reaction Ru(Me-amd)(CO)2* → Ru(CO)2* + Me-amd* on Ru(0001), Me-amd: N,N'-dimethylacetamidinate by optB88-vdW//rev-vdW-DF2 (remark: the same calculation in rev-vdW-DF2 missed its lab check; DFT didn't follow the whole path) -> activation barrier relative to the adsorbed reactant 1.10 eV
O-transfer step from adsorbed MoOF<sub>2</sub> to the Mo(321) surface, MoOF<sub>2</sub>* → MoF<sub>2</sub>* + O* by r²SCAN+rVV10//rev-vdW-DF2 (remark: the same calculation in rev-vdW-DF2 missed its lab check) -> activation barrier relative to the adsorbed reactant 0.54 eV